DFT results

| formula | system | functional | remark | result |
|---|---|---|---|---|
| one HF molecule on free-standing graphene with a four-atom hole (one C and its three neighbours) | at the transition state for permeation | r²SCAN+rVV10 | - | COM–sheet midplane separation 0.00 Å; lateral COM distance from the defect centre 0.02 Å; acute angle between the line from the molecule's F to its H and the sheet's normal 90 degrees; Bader charge of the molecule -0.14 e; d_min(H_mol–C_sheet) 1.63 Å; r_FH of the molecule 0.966 Å |
| one NH3 molecule on free-standing monolayer 1H-MoS2 with a vacancy of one Mo and all its six S neighbours | at the transition state for passing through | r²SCAN+rVV10 | the gas bonds to the opening on its way, and may stay there; the molecule can also react with the sheet | COM–sheet midplane separation 0.01 Å; lateral COM distance from the defect centre 0.74 Å; acute angle between the line from the molecule's N to the mean of its H and the sheet's normal 90 degrees; Bader charge of the molecule -0.11 e; d_min(N_mol–Mo_sheet) 2.29 Å; d_min(H_mol–Mo_sheet) 2.29 Å |